Simulation summary

ωB97X-D3(BJ) gives the reaction of Nb(CH3)3Cl2 with HCOOH to form Nb(HCOO)(CH3)2Cl2 and CH4 in the gas phase a length of the reacting Nb–C bond in the first reactant of 2.13 Å, a Mayer bond order (MBO) of the reactive Nb–C bond in the first reactant of 1.13, a Hirshfeld stockholder charge of the first reactant's niobium atom of 0.79 e, a H–O bond length (reacting bond, second reactant) of 0.97 Å and a Mayer bond order of the reacting H-O bond in the second reactant of 0.95.